Calculated properties

crystal & symmetry & method & remark & excess enthalpy over a mechanical mixture of P$\bar{3}$1m BaIr$_2$O$_6$ and P$\bar{3}$1m BaCo$_2$O$_6$ [meV per atom] \\
\hline
BaCoIrO$_6$ & P312, trigonal & PBEsol+SOC & doubtful: it includes the strain energy of another functional's geometry & -44.98 \\